Simulation summary

amorphous InGaZnO4 (cooled at 270 K/ps), O atom (bonded to 2 In and 1 Ga; 3.74 Å from the defect) at an O vacancy with one H 4.6 Å away (charge +1; as H on metal; the missing O was bonded to 1 In and 3 Zn; the metals nearest to the vacant site are Zn at 1.9 Å, Zn at 2.3 Å, In at 2.6 Å, Zn at 2.9 Å and Ga at 3.2 Å) by r²SCAN (remark: such values missed their lab check; a learned potential made the glass; includes a lasting rearrangement of the glass) => ¹⁷O quadrupolar coupling constant C_Q 4.31 MHz, quadrupolar asymmetry parameter η<sub>Q</sub> 0.57
amorphous In-Ga-Zn oxide (In:Ga:Zn = 2:3:1), O atom (bonded to 1 In, 1 Ga and 1 Zn at 1.80 to 2.11 Å), defect-free, quenched sample 8 by r²SCAN with semicore states (remark: such values missed their lab check; a learned potential made the glass) => ¹⁷O quadrupolar coupling constant C_Q 3.54 MHz
Ga-Zn-O in the amorphous phase (Ga:Zn at. ratio 1:2), O atom (bonded to 3 Zn; 2.99 Å from the defect) at an O vacancy (charge +2; the missing O was bonded to 1 Ga and 3 Zn; nearest metals Zn at 2.1 Å, Zn at 2.3 Å, Zn at 2.5 Å, Ga at 3.1 Å and Zn at 3.3 Å) by LAK on r²SCAN geometries (remark: such values missed their lab check; a learned potential made the glass; includes a lasting rearrangement of the glass) => ¹⁷O quadrupolar coupling constant C_Q 5.57 MHz
amorphous oxide with a metal composition of In:Ga:Zn = 1:1:4, O atom (bonded to 4 Zn; 2.66 Å from the defect) at interstitial H (charge -1; as H on metal; nearest metals In at 1.8 Å, In at 2.1 Å, Zn at 2.2 Å, Zn at 2.4 Å and Zn at 3.2 Å) by HSE06 on r²SCAN geometries (remark: such values missed their lab check; a learned potential made the glass; usually not the lowest form at this charge) => ¹⁷O quadrupolar coupling constant C_Q 1.54 MHz
amorphous oxide with a metal composition of In:Ga:Zn = 3:1:1, O atom (bonded to 1 In and 3 Zn; 3.25 Å from the defect) at an O vacancy holding one H (charge +1; as H on metal; the missing O was bonded to 2 In and 2 Zn; nearest metals Zn at 1.9 Å, Zn at 1.9 Å, In at 2.1 Å, In at 2.5 Å and Zn at 3.7 Å) by LAK on r²SCAN geometries (remark: such values missed their lab check; a learned potential made the glass) => ¹⁷O quadrupolar coupling constant C_Q -1.23 MHz
In-Ga-O in the amorphous phase (In:Ga at. ratio 3:1), O atom (bonded to 1 In and 2 Ga; 2.64 Å from the defect) at interstitial H (charge -1; as H on metal; nearest metals In at 1.8 Å, Ga at 2.1 Å, In at 2.7 Å, In at 2.9 Å and In at 3.3 Å) by r²SCAN (remark: such values missed their lab check; a learned potential made the glass; usually not the lowest form at this charge) => ¹⁷O quadrupolar coupling constant C_Q 5.97 MHz, quadrupolar asymmetry parameter η<sub>Q</sub> 0.40
In-Zn-O in the amorphous phase (In:Zn at. ratio 2:1), O atom (bonded to 4 In; 3.84 Å from the defect) at interstitial H (charge -1; as a hydroxyl; nearest metals In at 2.4 Å, In at 2.7 Å, In at 2.7 Å, In at 3.3 Å and In at 3.4 Å) by r²SCAN (remark: such values missed their lab check; a learned potential made the glass; it may ionize in a larger cell; metals trap two of the electrons, and in HSE06 such forms are almost never as stable as charge +1) => ¹⁷O quadrupolar coupling constant C_Q -0.57 MHz, quadrupolar asymmetry parameter η<sub>Q</sub> 0.60
In-Zn-O in the amorphous phase (In:Zn at. ratio 1:5), O atom (bonded to 2 In and 2 Zn; 2.84 Å from the defect) at an O vacancy (charge 0; the missing O was bonded to 2 In and 2 Zn; nearest metals In at 1.2 Å, Zn at 2.0 Å, In at 2.5 Å, Zn at 2.7 Å and Zn at 3.6 Å) by r²SCAN (remark: such values missed their lab check; a learned potential made the glass) => ¹⁷O quadrupolar coupling constant C_Q -3.26 MHz, quadrupolar asymmetry parameter η<sub>Q</sub> 0.23
amorphous oxide with a metal composition of In:Ga:Zn = 10:1:1, O atom (bonded to 2 In and 1 Ga at 1.82 to 2.14 Å), non-defective cell, melt-quench realization 5 by LAK on r²SCAN geometries (remark: such values missed their lab check; a learned potential made the glass) => ¹⁷O quadrupolar coupling constant C_Q 3.16 MHz
amorphous In-Zn oxide (In:Zn = 5:1), O atom (bonded to 4 In; 3.11 Å from the defect) at interstitial H (charge -1; as a hydroxyl; nearest metals In at 2.5 Å, In at 2.5 Å, In at 2.6 Å, In at 2.9 Å and In at 2.9 Å) by HSE06 on r²SCAN geometries (remark: such values missed their lab check; a learned potential made the glass; the structure isn't a minimum in HSE06; it may ionize in a larger cell; metals trap two of the electrons, and in HSE06 such forms are almost never as stable as charge +1; includes a lasting rearrangement of the glass) => ¹⁷O quadrupolar coupling constant C_Q 2.63 MHz
amorphous In-Ga oxide (In:Ga = 1:5), O atom (bonded to 1 In and 3 Ga at 1.87 to 2.60 Å), defect-free, quenched sample 6 by LAK on r²SCAN geometries (remark: such values missed their lab check; a learned potential made the glass) => ¹⁷O quadrupolar coupling constant C_Q 5.08 MHz
amorphous oxide with a metal composition of In:Ga:Zn = 3:1:2, O atom (bonded to 3 In and 1 Ga; to 2 In and 1 Ga without the defect; 2.97 Å from the defect) at an O vacancy with one H 2.3 Å away (charge -1; as H on metal; the missing O was bonded to 3 In and 1 Ga; the metals nearest to the vacant site are Ga at 1.8 Å, In at 2.1 Å, In at 2.3 Å, In at 2.7 Å and Zn at 3.0 Å) by HSE06 on r²SCAN geometries (remark: such values missed their lab check; a learned potential made the glass; the structure isn't a minimum in HSE06; it may ionize in a larger cell; metals trap two of the electrons, and in HSE06 such forms are almost never as stable as charge +1) => ¹⁷O quadrupolar coupling constant C_Q 2.88 MHz
Ga-Zn-O in the amorphous phase (Ga:Zn at. ratio 2:1), O atom (bonded to 1 Ga and 2 Zn; 3.29 Å from the defect) at interstitial H (charge -1; as a hydroxyl; nearest metals Ga at 2.4 Å, Zn at 2.6 Å, Zn at 2.7 Å, Zn at 3.1 Å and Ga at 3.2 Å) by LAK on r²SCAN geometries (remark: such values missed their lab check; a learned potential made the glass; metals trap two of the electrons) => ¹⁷O quadrupolar coupling constant C_Q 4.65 MHz
amorphous In-Ga-Zn oxide (In:Ga:Zn = 1:4:1), O atom (bonded to 2 In, 1 Ga and 1 Zn; 3.21 Å from the defect) at interstitial H (charge -1; as H on metal; nearest metals In at 1.9 Å, Ga at 1.9 Å, Zn at 2.6 Å, Ga at 2.8 Å and Zn at 3.1 Å) by LAK on r²SCAN geometries (remark: such values missed their lab check; a learned potential made the glass; usually not the lowest form at this charge; includes a lasting rearrangement of the glass) => ¹⁷O quadrupolar coupling constant C_Q -2.44 MHz
amorphous In<sub>2</sub>O<sub>3</sub> (a-In<sub>2</sub>O<sub>3</sub>), O atom (bonded to 4 In; 3.93 Å from the defect) at interstitial H (charge -1; as H on metal; nearest metals In at 1.8 Å, In at 2.0 Å, In at 3.1 Å, In at 3.2 Å and In at 3.2 Å) by HSE06 on r²SCAN geometries (remark: such values missed their lab check; a learned potential made the glass; usually not the lowest form at this charge) => ¹⁷O quadrupolar coupling constant C_Q -1.90 MHz
Ga-Zn-O in the amorphous phase (Ga:Zn at. ratio 1:1), O atom (bonded to 1 Ga and 2 Zn at 1.83 to 1.99 Å), non-defective cell, melt-quench realization 6 by LAK on r²SCAN geometries (remark: such values missed their lab check; a learned potential made the glass; the sign means little, as η is near 1) => ¹⁷O quadrupolar coupling constant C_Q -3.71 MHz
Ga-Zn-O in the amorphous phase (Ga:Zn at. ratio 5:1), O atom (bonded to 3 Ga at 1.88 to 1.89 Å) (the higher in coupling of 2 such), non-defective cell, melt-quench realization 6 by r²SCAN with semicore states (remark: such values missed their lab check; a learned potential made the glass) => ¹⁷O quadrupolar coupling constant C_Q 5.84 MHz
In-Ga-O in the amorphous phase (In:Ga at. ratio 1:2), O atom (bonded to 1 In and 2 Ga at 1.82 to 2.14 Å), non-defective cell, melt-quench realization 4 by LAK on r²SCAN geometries (remark: such values missed their lab check; a learned potential made the glass) => ¹⁷O quadrupolar coupling constant C_Q 5.49 MHz
amorphous oxide with a metal composition of In:Ga:Zn = 2:1:3, O atom (bonded to 3 In and 1 Ga; 3.30 Å from the defect) at an O vacancy (charge 0; the missing O was bonded to 2 In and 1 Zn; nearest metals In at 2.0 Å, Zn at 2.3 Å, In at 2.6 Å, Zn at 2.6 Å and In at 3.0 Å) by LAK on r²SCAN geometries (remark: such values missed their lab check; a learned potential made the glass; it may ionize in a larger cell) => ¹⁷O quadrupolar coupling constant C_Q -2.85 MHz
amorphous oxide with a metal composition of In:Ga:Zn = 5:1:3, O atom (bonded to 3 In and 1 Zn; 2.96 Å from the defect) at interstitial H (charge -1; as a hydroxyl; nearest metals Zn at 2.4 Å, Zn at 2.5 Å, In at 2.7 Å, In at 3.0 Å and Zn at 3.1 Å) by r²SCAN (remark: such values missed their lab check; a learned potential made the glass; it may ionize in a larger cell; metals trap two of the electrons, and in HSE06 such forms are almost never as stable as charge +1) => ¹⁷O quadrupolar coupling constant C_Q -2.72 MHz, quadrupolar asymmetry parameter η<sub>Q</sub> 0.08
In-Zn-O in the amorphous phase (In:Zn at. ratio 1:3), O atom (bonded to 4 Zn; 2.85 Å from the defect) at interstitial H (charge +1; as a hydroxyl; nearest metals Zn at 2.3 Å, In at 2.5 Å, In at 2.5 Å, In at 2.7 Å and In at 2.8 Å) by LAK on r²SCAN geometries (remark: such values missed their lab check; a learned potential made the glass) => ¹⁷O quadrupolar coupling constant C_Q -1.43 MHz
Ga-Zn-O in the amorphous phase (Ga:Zn at. ratio 1:5), O atom (bonded to 4 Zn at 1.88 to 2.07 Å), non-defective cell, melt-quench realization 7 by r²SCAN with semicore states (remark: such values missed their lab check; a learned potential made the glass) => ¹⁷O quadrupolar coupling constant C_Q 2.89 MHz
In-Zn-O in the amorphous phase (In:Zn at. ratio 1:1), O atom (bonded to 2 In and 2 Zn; 3.05 Å from the defect) at an O vacancy (charge 0; the missing O was bonded to 3 In and 1 Zn; nearest metals Zn at 1.6 Å, In at 2.0 Å, In at 2.0 Å, In at 2.9 Å and In at 3.1 Å) by r²SCAN (remark: such values missed their lab check; a learned potential made the glass) => ¹⁷O quadrupolar coupling constant C_Q -3.16 MHz, quadrupolar asymmetry parameter η<sub>Q</sub> 0.74
In-Ga-O in the amorphous phase (In:Ga at. ratio 1:1), O atom (bonded to 3 Ga; 2.76 Å from the defect) at interstitial H (charge -1; as H on metal; nearest metals In at 1.8 Å, In at 2.1 Å, Ga at 2.7 Å, In at 3.2 Å and Ga at 3.4 Å) by HSE06 on r²SCAN geometries (remark: such values missed their lab check; a learned potential made the glass; usually not the lowest form at this charge; includes a lasting rearrangement of the glass) => ¹⁷O quadrupolar coupling constant C_Q 6.15 MHz
amorphous In-Ga-Zn oxide (In:Ga:Zn = 4:1:1), O atom (bonded to 3 In; 2.78 Å from the defect) at an O vacancy holding two H (charge +2; as one H on metal and a hydroxyl; the missing O was bonded to 4 In; nearest metals In at 2.1 Å, In at 2.3 Å, In at 2.5 Å, In at 2.6 Å and Ga at 3.3 Å) by LAK on r²SCAN geometries (remark: such values missed their lab check; a learned potential made the glass) => ¹⁷O quadrupolar coupling constant C_Q 4.96 MHz
In-Zn-O in the amorphous phase (In:Zn at. ratio 1:2), O atom (neighbours Zn at 1.92 Å (which has 3 O), In at 2.10 Å (5 O), Zn at 2.11 Å (5 O), In at 2.19 Å (5 O); 2.94 Å from the defect) at an O vacancy holding one H (charge +1; as H on metal; the missing O was bonded to 1 In and 3 Zn; nearest metals Zn at 1.9 Å, Zn at 1.9 Å, In at 2.4 Å, Zn at 2.8 Å and In at 3.0 Å) by LAK on r²SCAN geometries (remark: such values missed their lab check; a learned potential made the glass; includes a lasting rearrangement of the glass) => ¹⁷O quadrupolar coupling constant C_Q 1.19 MHz, quadrupolar asymmetry parameter η<sub>Q</sub> 0.72
amorphous In-Ga-Zn oxide (In:Ga:Zn = 1:3:6), O atom (bonded to 1 In, 1 Ga and 2 Zn; 3.78 Å from the defect) at interstitial H (charge -1; as a hydroxyl; nearest metals Zn at 2.6 Å, Zn at 2.6 Å, Zn at 2.6 Å, Ga at 2.6 Å and Zn at 2.8 Å) by r²SCAN (remark: such values missed their lab check; a learned potential made the glass; it may ionize in a larger cell; metals trap two of the electrons, and in HSE06 such forms are almost never as stable as charge +1; includes a lasting rearrangement of the glass) => ¹⁷O quadrupolar coupling constant C_Q 1.84 MHz, quadrupolar asymmetry parameter η<sub>Q</sub> 0.43
amorphous oxide with a metal composition of In:Ga:Zn = 2:1:2, O atom (bonded to 2 In and 1 Zn; 3.86 Å from the defect) at an O vacancy (charge +2; the missing O was bonded to 2 In and 1 Ga; nearest metals Ga at 2.0 Å, In at 2.2 Å, In at 2.5 Å, Ga at 3.3 Å and Zn at 3.6 Å) by LAK on r²SCAN geometries (remark: such values missed their lab check; a learned potential made the glass; includes a lasting rearrangement of the glass) => ¹⁷O quadrupolar coupling constant C_Q 1.84 MHz
amorphous In-Ga oxide (In:Ga = 2:1), O atom (bonded to 3 In; 3.50 Å from the defect) at interstitial H (charge +1; as a hydroxyl; nearest metals In at 2.3 Å, Ga at 2.4 Å, Ga at 2.7 Å, In at 3.0 Å and In at 3.2 Å) by HSE06 on r²SCAN geometries (remark: such values missed their lab check; a learned potential made the glass) => ¹⁷O quadrupolar coupling constant C_Q 5.76 MHz
amorphous oxide with a metal composition of In:Ga:Zn = 3:2:1, O atom (bonded to 1 In, 1 Ga and 1 Zn; 3.45 Å from the defect) at an O vacancy holding two H (charge +2; as one H on metal and a hydroxyl; the missing O was bonded to 2 In and 2 Ga; nearest metals Ga at 1.7 Å, In at 2.3 Å, In at 2.4 Å, Ga at 2.6 Å and In at 3.5 Å) by LAK on r²SCAN geometries (remark: such values missed their lab check; a learned potential made the glass) => ¹⁷O quadrupolar coupling constant C_Q 4.20 MHz